{"compound": "capture of a free electron by vapor-phase C₂H₅ with dissociation to CH₃⁻ + CH₂", "system": "parent molecule: ethyl radical", "method": "ωB97M-V//ωB97X-D3(BJ)", "remark": "not checked against measurements", "thermochemical threshold energy at 0 K [eV]": 4.23}